Task: estimate the r2SCAN+rVV10 result for monoclinic (P21/c) Hf0.75Zr0.25O2 with Ca on 3.12% of the cation sites and compensating vacancies on 1.56% of the O sites (stress-free, one quasi-random Hf23Zr8CaO63 cell).
Answer: Q$_{Bader}$(Ca), mean 1.57 e, Q$_{Bader}$(Hf), mean 2.72 e, Q$_{Bader}$(Zr), mean 2.68 e and Q$_{Bader}$(O), mean -1.36 e

Task: estimate the r2SCAN+rVV10 result for calcium-doped Hf$_{0.25}$Zr$_{0.75}$O$_{2}$, antipolar orthorhombic phase (Pbca), 3.12% of cation sites doped, 1.56% of oxygen sites vacant as compensation (zero external stress, random alloy modelled by one Zr$_{24}$Hf$_{7}$CaO$_{63}$ SQS).
Answer: Q$_{Bader}$(Ca), mean 1.58 e, Q$_{Bader}$(Zr), mean 2.69 e, Q$_{Bader}$(Hf), mean 2.73 e and Q$_{Bader}$(O), mean -1.35 e